- HfO$_{2}$($\bar{1}$11) (monoclinic, fluorinated, F coverage 18.3 nm⁻²), surface Hf atom (bonded to 3 O, 4 F and H; 2.2 Å below the adsorbate-free surface's top heavy atom) beside intact adsorbed ZnEt2, 0.76 nm⁻² coverage: r2SCAN ΔSCF on r2SCAN+rVV10 geometries (remark: its lab check passed, but had no case like this; the surface is metastable, as it has a lower form; a bond of the surface opens; less sure, as electrons probably drifted into a level that the hole pulls down; less sure for a transition metal in a compound) hafnium 4f7/2 core-electron binding energy shift (ΔCEBE) from the same level in the substrate 0.65 eV, Hf 4f7/2 XPS shift due to final-state effects, measured from the substrate's own peak -0.05 eV